{"formula": "Mn₄SnTe₂", "sg": "I4/mmm", "xc": "r2SCAN+rVV10", "net magnetization [μB/atom]": 0.00}